DFT (r2SCAN) gives SrIrGe₂ (space group Cmcm) a heat of formation of -0.66 eV atom⁻¹. DFT (r2SCAN) predicts that MoPd₆Ag (space group P4/mmm) has an average atomic basin volume of molybdenum from Bader analysis of 13.2 Å³, an average atomic basin volume of palladium from Bader analysis of 15.4 Å³ and an average atomic basin volume of silver from Bader analysis of 15.4 Å³.